Relaxed structures from a DFT study of the reaction O-H* + In(NMe2)3 → O-In(NMe2)2* + HNMe2 (first ligand exchange) on α-cristobalite SiO2(101) with 4.9 single silanols per nm²

They can include metastable forms, forms that only their symmetry keeps from distorting, and reference structures, such as a clean host or a free molecule. Many lattices were held, and may come from another functional. Learned potentials proposed many of the starting structures, and made any amorphous part.

A slab (4 C, 27 H, 1 In, 2 N, 64 O and 32 Si atoms), relaxed in r2SCAN+rVV10 with the first 40 atoms held:
130
Lattice="12.8567 0 0 -2.0524 12.6918 0 0 0 25" pbc="T T F"
H 7.08 2.814 6
H 3.353 5.987 6
H -0.375 9.16 6
H 8.755 12.333 6
H 1.73 0.184 6.474
H 10.859 3.357 6.474
H 7.132 6.53 6.474
H 3.405 9.703 6.474
O 5.86 1.102 7.332
O 2.133 4.275 7.332
O 11.262 7.448 7.332
O 7.535 10.621 7.332
Si 6.589 2.542 7.355
Si 2.862 5.715 7.355
Si -0.866 8.888 7.355
Si 8.264 12.061 7.355
Si 2.254 0.295 7.843
O 9.267 0.518 7.774
Si 11.383 3.467 7.843
O 5.539 3.691 7.774
Si 7.656 6.64 7.843
O 1.812 6.864 7.774
Si 3.929 9.813 7.843
O 10.941 10.037 7.774
O 0 2.816 7.898
O 9.129 5.989 7.898
O 5.402 9.162 7.898
O 1.675 12.335 7.898
Si 5.232 0.017 8.345
O 2.383 1.84 8.29
Si 1.505 3.19 8.345
O 11.512 5.013 8.29
Si 10.634 6.363 8.345
O 7.785 8.186 8.29
Si 6.907 9.536 8.345
O 4.058 11.358 8.29
O 7.806 2.577 8.414
O 4.078 5.75 8.414
O 0.351 8.923 8.414
O 9.481 12.096 8.414
Si 9.109 1.721 8.852
O 10.408 2.679 8.866
Si 5.378 4.893 8.856
O 6.682 5.848 8.865
Si 1.651 8.066 8.855
O 2.956 9.02 8.864
Si 10.776 11.236 8.851
O -0.775 12.189 8.866
O 5.234 0.645 9.839
O 1.519 3.838 9.817
O 10.656 7.004 9.824
O 6.949 10.18 9.82
O 10.52 10.65 10.332
O 8.944 1.146 10.358
O 5.193 4.338 10.364
O 1.467 7.49 10.354
O 0.079 2.164 11.243
O 9.184 5.341 11.227
O 5.46 8.508 11.2
Si 6.26 9.914 11.243
O 1.693 11.7 11.245
Si 4.535 0.416 11.28
Si 0.854 3.59 11.261
Si 9.975 6.756 11.258
O 3.577 1.657 11.644
O -0.178 4.796 11.584
O 8.948 7.96 11.587
O 5.236 11.126 11.56
Si 9.415 1.37 11.893
Si 5.645 4.549 11.907
Si 1.915 7.729 11.895
Si 11.04 10.84 11.854
O -0.36 10.182 12.008
O 10.88 0.776 12.195
O 7.12 3.942 12.168
O 3.391 7.125 12.168
O -1.678 12.404 12.226
O 9.491 2.932 12.28
O 5.767 6.119 12.291
O 2.029 9.291 12.266
O 5.723 0.39 12.408
Si 12.451 1.114 12.39
O 2.012 3.639 12.379
Si 8.67 4.318 12.382
O 11.123 6.771 12.399
Si 4.939 7.499 12.369
O 7.395 9.941 12.395
Si 1.147 10.656 12.386
Si -0.399 5.915 12.735
Si 8.724 9.077 12.74
Si 5.028 12.263 12.677
O 8.336 0.568 12.815
Si 3.317 2.772 12.812
O 0.862 6.923 12.829
O 9.989 10.076 12.831
O 4.602 3.773 12.858
O -0.109 1.77 13.849
O 8.918 5.016 13.837
O 5.201 8.255 13.802
O 1.253 11.319 13.82
H 0.825 1.762 14.129
H 6.112 8.182 14.132
O 4.756 11.488 14.129
O 2.956 2.123 14.226
H 9.834 4.981 14.154
O -0.743 5.189 14.156
O 8.361 8.343 14.152
H 5.032 10.555 14.162
H -0.319 4.34 14.331
H 8.719 7.458 14.292
H 6.259 1.644 14.584
H 3.66 1.58 14.812
In 2.671 11.586 15.239
H 2.909 8.066 15.292
H 1.344 8.907 15.275
C 5.877 1.712 15.605
N 4.649 0.928 15.749
H 5.655 2.77 15.796
C 2.221 8.686 15.89
H 6.671 1.404 16.3
N 2.835 9.911 16.371
H 4.799 9.1 16.608
H 1.884 8.076 16.742
C 4.07 1.134 17.082
H 3.145 0.562 17.19
H 3.823 2.196 17.213
C 4.022 9.66 17.159
H 4.469 10.596 17.51
H 4.752 0.845 17.895
H 3.771 9.061 18.048

A slab (4 C, 27 H, 1 In, 2 N, 64 O and 32 Si atoms), relaxed in r2SCAN+rVV10 with the first 40 atoms held:
130
Lattice="12.8567 0 0 -2.0524 12.6918 0 0 0 25" pbc="T T F"
H 7.08 2.814 6
H 3.353 5.987 6
H -0.375 9.16 6
H 8.755 12.333 6
H 1.73 0.184 6.474
H 10.859 3.357 6.474
H 7.132 6.53 6.474
H 3.405 9.703 6.474
O 5.86 1.102 7.332
O 2.133 4.275 7.332
O 11.262 7.448 7.332
O 7.535 10.621 7.332
Si 6.589 2.542 7.355
Si 2.862 5.715 7.355
Si -0.866 8.888 7.355
Si 8.264 12.061 7.355
Si 2.254 0.295 7.843
O 9.267 0.518 7.774
Si 11.383 3.467 7.843
O 5.539 3.691 7.774
Si 7.656 6.64 7.843
O 1.812 6.864 7.774
Si 3.929 9.813 7.843
O 10.941 10.037 7.774
O 0 2.816 7.898
O 9.129 5.989 7.898
O 5.402 9.162 7.898
O 1.675 12.335 7.898
Si 5.232 0.017 8.345
O 2.383 1.84 8.29
Si 1.505 3.19 8.345
O 11.512 5.013 8.29
Si 10.634 6.363 8.345
O 7.785 8.186 8.29
Si 6.907 9.536 8.345
O 4.058 11.358 8.29
O 7.806 2.577 8.414
O 4.078 5.75 8.414
O 0.351 8.923 8.414
O 9.481 12.096 8.414
Si 10.779 11.238 8.848
Si 9.108 1.722 8.85
O 10.409 2.679 8.863
Si 5.377 4.891 8.857
O 6.681 5.846 8.866
Si 1.644 8.068 8.851
O 2.957 9.011 8.869
O -0.773 12.191 8.866
O 5.27 0.62 9.838
O 1.556 3.835 9.821
O 10.667 7.011 9.822
O 6.93 10.145 9.843
O 10.558 10.662 10.341
O 8.94 1.155 10.351
O 5.187 4.315 10.357
O 1.368 7.531 10.351
O 0.149 2.106 11.196
O 9.218 5.32 11.204
Si 4.646 0.342 11.298
Si 0.905 3.537 11.26
Si 10.012 6.729 11.261
O 5.493 8.488 11.3
Si 6.282 9.901 11.3
O 1.825 11.606 11.291
O 3.596 1.535 11.614
O -0.143 4.714 11.611
O 8.989 7.92 11.637
O 5.287 11.119 11.659
Si 9.438 1.369 11.878
Si 5.662 4.504 11.896
O 3.384 6.987 11.922
Si 1.921 7.648 11.865
Si 11.101 10.836 11.855
O -0.291 10.182 12.001
O 10.914 0.753 12.107
O 7.15 3.91 12.117
Si 12.468 1.091 12.348
O 9.553 2.936 12.267
O 5.752 6.058 12.317
O -1.624 12.393 12.268
O 5.811 0.402 12.412
O 2.06 3.545 12.392
Si 8.691 4.297 12.353
O 11.177 6.721 12.384
Si 4.881 7.425 12.38
O 2.065 9.183 12.383
O 7.459 9.907 12.424
Si 1.226 10.586 12.409
Si 3.375 2.665 12.749
Si -0.37 5.845 12.747
O 8.402 0.599 12.833
O 4.641 3.668 12.839
O 0.908 6.833 12.843
Si 8.797 9.065 12.761
O 10.06 10.067 12.833
Si 5.097 12.259 12.82
O -0.156 1.801 13.804
O 8.899 5.024 13.808
O 4.917 8.027 13.854
O 1.347 11.277 13.86
H 0.758 1.767 14.127
H 9.809 5.008 14.14
O 3.026 1.93 14.166
O -0.72 5.12 14.167
H 8.581 7.398 14.214
O 8.583 8.365 14.229
H 3.333 1.015 14.252
H -0.43 4.203 14.26
O 4.965 11.594 14.259
H 1.814 10.727 14.602
In 4.467 9.726 14.835
H 1.904 8.004 15.193
H 6.997 9.071 15.27
N 2.602 9.915 15.751
H 7 11.369 15.912
C 1.865 8.689 16.044
N 6.355 9.374 16.014
H 0.808 8.925 16.234
H 5.867 7.368 16.39
C 6.936 10.57 16.65
H 3.125 11.752 16.633
H 2.249 8.162 16.931
C 6.222 8.238 16.944
C 2.577 10.839 16.882
H 7.931 10.349 17.05
H 1.539 11.122 17.11
H 7.183 8 17.413
H 6.288 10.897 17.467
H 5.502 8.489 17.727
H 3.006 10.409 17.801

A slab (4 C, 27 H, 1 In, 2 N, 64 O and 32 Si atoms), relaxed in r2SCAN+rVV10 with the first 40 atoms held:
130
Lattice="12.8567 0 0 -2.0524 12.6918 0 0 0 25" pbc="T T F"
H 7.08 2.814 6
H 3.353 5.987 6
H -0.375 9.16 6
H 8.755 12.333 6
H 1.73 0.184 6.474
H 10.859 3.357 6.474
H 7.132 6.53 6.474
H 3.405 9.703 6.474
O 5.86 1.102 7.332
O 2.133 4.275 7.332
O 11.262 7.448 7.332
O 7.535 10.621 7.332
Si 6.589 2.542 7.355
Si 2.862 5.715 7.355
Si -0.866 8.888 7.355
Si 8.264 12.061 7.355
Si 2.254 0.294 7.843
O 9.266 0.518 7.774
Si 11.383 3.467 7.843
O 5.539 3.691 7.774
Si 7.656 6.64 7.843
O 1.812 6.864 7.774
Si 3.929 9.813 7.843
O 10.942 10.037 7.774
O 0 2.816 7.898
O 9.129 5.989 7.898
O 5.402 9.162 7.898
O 1.675 12.335 7.898
Si 5.232 0.017 8.345
O 2.383 1.84 8.29
Si 1.505 3.19 8.345
O 11.512 5.013 8.29
Si 10.634 6.363 8.345
O 7.785 8.186 8.29
Si 6.907 9.536 8.345
O 4.058 11.358 8.29
O 7.806 2.577 8.414
O 4.078 5.75 8.414
O 0.351 8.923 8.414
O 9.48 12.096 8.414
Si 10.775 11.239 8.843
Si 9.111 1.716 8.859
O 10.408 2.68 8.864
Si 5.378 4.894 8.855
O 6.683 5.846 8.869
Si 1.649 8.066 8.854
O 2.956 9.018 8.867
O -0.774 12.192 8.869
O 5.273 0.653 9.829
O 1.517 3.842 9.815
O 10.65 7.004 9.827
O 6.93 10.173 9.827
O 1.437 7.491 10.348
O 10.521 10.652 10.321
O 8.983 1.127 10.36
O 5.185 4.34 10.368
Si 4.653 0.373 11.288
O 0.131 2.163 11.305
Si 0.872 3.596 11.262
O 9.264 5.339 11.295
Si 10.02 6.771 11.292
O 5.519 8.518 11.288
Si 6.313 9.934 11.295
O 1.829 11.652 11.275
O 3.611 1.579 11.632
O -0.154 4.78 11.625
O 8.993 7.96 11.654
O 5.3 11.136 11.661
Si -1.736 10.817 11.81
Si 9.474 1.338 11.895
Si 5.717 4.532 11.889
Si 1.963 7.683 11.87
O -0.273 10.153 11.873
O 3.436 7.041 12.023
O 7.181 3.897 12.082
O 10.951 0.736 12.18
O -1.577 12.377 12.217
O 9.576 2.911 12.251
O 2.096 3.662 12.328
O 5.799 6.081 12.329
O 2.095 9.233 12.292
O 5.813 0.441 12.413
Si 12.517 1.069 12.415
Si 8.721 4.273 12.391
O 11.207 6.806 12.393
Si 4.955 7.461 12.383
O 7.497 9.952 12.395
Si 1.213 10.596 12.364
Si 3.394 2.78 12.674
O 8.413 0.576 12.844
Si -0.353 5.922 12.762
O 0.945 6.88 12.844
Si 8.82 9.107 12.794
O 10.116 10.074 12.834
Si 5.087 12.261 12.813
O 4.694 3.699 12.856
O 1.216 11.214 13.822
O 0.076 1.676 13.871
O 8.827 4.883 13.89
O 5.157 8.068 13.878
H 4.916 8.991 14.039
O 2.952 2.087 14.139
H 1.968 2.141 14.17
H 9.704 5.133 14.208
O -0.688 5.21 14.19
O 4.839 11.547 14.232
H -0.384 4.303 14.308
O 8.676 8.489 14.283
H 7.856 8.021 14.474
H 0.468 1.005 14.583
H 5.675 1.982 14.794
H 4.146 12.003 14.827
H -1.277 10.979 14.936
In 3.247 0.046 15.126
N 1.223 0.204 15.708
N 5.205 0.2 15.833
C 5.802 1.536 15.784
C -1.533 11.608 15.79
H 10.239 11.776 15.771
H 6.882 1.451 15.968
H 5.389 2.227 16.533
H -1.297 11.058 16.711
H 1.478 1.976 16.834
C 0.955 1.016 16.898
H -0.121 1.226 16.97
C 3.378 12.269 17.138
H 2.942 11.266 17.164
H 4.458 12.164 17.308
H 1.257 0.521 17.832
H 5.021 0.161 17.978

A slab (4 C, 27 H, 1 In, 2 N, 64 O and 32 Si atoms), relaxed in r2SCAN+rVV10 with the first 40 atoms held:
130
Lattice="12.8567 0 0 -2.0524 12.6918 0 0 0 25" pbc="T T F"
H 7.08 2.814 6
H 3.353 5.987 6
H -0.375 9.16 6
H 8.755 12.333 6
H 1.73 0.184 6.474
H 10.859 3.357 6.474
H 7.132 6.53 6.474
H 3.405 9.703 6.474
O 5.86 1.102 7.332
O 2.133 4.275 7.332
O 11.262 7.448 7.332
O 7.535 10.621 7.332
Si 6.589 2.542 7.355
Si 2.862 5.715 7.355
Si -0.866 8.888 7.355
Si 8.264 12.061 7.355
Si 2.254 0.294 7.843
O 9.266 0.518 7.774
Si 11.383 3.467 7.843
O 5.539 3.691 7.774
Si 7.656 6.64 7.843
O 1.812 6.864 7.774
Si 3.929 9.813 7.843
O 10.942 10.037 7.774
O 0 2.816 7.898
O 9.129 5.989 7.898
O 5.402 9.162 7.898
O 1.675 12.335 7.898
Si 5.232 0.017 8.345
O 2.383 1.84 8.29
Si 1.505 3.19 8.345
O 11.512 5.013 8.29
Si 10.634 6.363 8.345
O 7.785 8.186 8.29
Si 6.907 9.536 8.345
O 4.058 11.358 8.29
O 7.806 2.577 8.414
O 4.078 5.75 8.414
O 0.351 8.923 8.414
O 9.48 12.096 8.414
Si 9.107 1.72 8.849
O 10.406 2.678 8.867
Si 5.38 4.894 8.853
O 6.681 5.85 8.866
Si 1.65 8.067 8.858
O 2.958 9.017 8.865
Si 10.781 11.238 8.855
O -0.776 12.197 8.864
O 5.275 0.664 9.821
O 1.52 3.822 9.829
O 10.631 6.987 9.834
O 6.91 10.183 9.823
O 8.922 1.129 10.344
O 10.588 10.658 10.349
O 5.204 4.327 10.357
O 1.444 7.518 10.363
Si 4.524 0.429 11.225
O -0.026 2.21 11.229
O 5.45 8.52 11.245
O 1.708 11.702 11.19
Si 0.819 3.596 11.261
O 9.098 5.396 11.282
Si 9.938 6.786 11.272
Si 6.227 9.941 11.258
O 3.533 1.665 11.514
O -0.168 4.84 11.568
O 8.954 8.026 11.588
O 5.186 11.144 11.578
Si 9.358 1.377 11.882
Si 5.604 4.543 11.91
Si 1.887 7.762 11.907
Si 11.066 10.898 11.884
O 10.814 0.774 12.21
O 9.454 2.95 12.224
O 7.07 3.935 12.248
O 3.354 7.129 12.161
O -0.329 10.296 12.153
O -1.704 12.476 12.218
O 5.713 6.108 12.297
O 2.019 9.317 12.291
O 5.675 0.454 12.397
Si 12.375 1.153 12.381
O 1.949 3.565 12.416
Si 8.629 4.324 12.409
O 11.088 6.775 12.411
Si 4.899 7.501 12.392
O 7.383 9.995 12.388
Si 1.218 10.732 12.429
Si -0.419 5.937 12.735
Si 8.719 9.148 12.738
Si 4.967 12.274 12.707
O 8.256 0.62 12.807
Si 3.281 2.695 12.758
O 4.543 3.737 12.822
O 0.824 6.964 12.839
O 9.987 10.142 12.832
O -0.198 1.824 13.841
O 5.115 8.214 13.844
O 1.516 11.448 13.806
O 8.904 4.937 13.896
H 0.722 1.758 14.144
O 3.073 1.905 14.126
O -0.757 5.176 14.139
H 6.219 2.225 14.175
H 9.836 4.954 14.164
H 6.029 8.257 14.161
O 8.356 8.433 14.157
H 4.553 10.657 14.211
O 4.718 11.609 14.177
H -0.364 4.305 14.272
H 8.826 7.624 14.386
In 4.232 0.364 14.901
N 5.976 1.97 15.134
H 7.653 0.682 15.328
H 4.507 3.48 15.354
H 6.176 4.013 15.689
C 7.202 1.53 15.833
C 5.458 3.192 15.793
H 7.925 2.351 15.887
H 2.256 10.39 16.213
H 6.931 1.229 16.846
N 1.941 12.374 16.816
H 5.319 2.979 16.854
C 2.414 11.03 17.085
H 3.485 10.987 17.358
H 3.708 1.534 17.765
H 1.852 10.594 17.925
C 4.152 0.552 17.956
H 5.202 0.705 18.274
H 3.628 0.126 18.826
